Computed values

InGaSSe (space group P-3m1), free-standing 2D crystal, layer count 3 by PBE+D3(BJ) => computed smallest direct gap 1.074 eV